Task: estimate the HISS result for an O vacancy near the monoclinic-HfO2(001)/amorphous-SiO2 interface (at a depth of 0.6 Å in amorphous SiO2 from interface 2, with 1 Hf and 1 Si nearest neighbors) (remark: one site in one model; a metastable level in HSE06; the same calculation in HSE06 missed its lab check).
Answer: transition level above valence band of monoclinic HfO2 (+1/0) 3.79 eV